DFT results

Calculations on CdSb₂ (space group I4₁22, No. 98) with hybrid DFT (HSE06) yield a computed energy gap of 0.41 eV. With r²SCAN+rVV10, we obtain for ZnLaCsS₃ (space group Cmcm, No. 63) a computed energy gap of 3.10 eV. With hybrid DFT (HSE06), we obtain for Sr2AlNbO6 (space group Fm-3m) a computed energy gap of 4.51 eV. With hybrid DFT (HSE06), we obtain for SrGeSe₂ (space group P2₁/c, No. 14) a computed energy gap of 1.99 eV.